First-principles data

monoclinic Mg5MnSe6 in C2/m, monoclinic / r2SCAN meta-GGA / stiffness coefficient c11: 128 GPa / stiffness coefficient c12: 37.2 GPa / stiffness coefficient c13: 36.2 GPa / stiffness coefficient c22: 128 GPa / stiffness coefficient c23: 36.2 GPa / stiffness coefficient c33: 129 GPa
Ag3InF6 in R-3c / r2SCAN meta-GGA (remark: elastically unstable) / stiffness coefficient c11: 75.6 GPa / stiffness coefficient c12: 50.2 GPa / stiffness coefficient c13: 34.8 GPa / stiffness coefficient c33: 44.1 GPa / stiffness coefficient c44: -4.2 GPa / stiffness coefficient c14: -0.4 GPa